Within DFT (r2SCAN), BaSrPtH₆ (barium strontium platinum hydride) in C222₁ is found to have a formation energy of -0.66 eV per atom.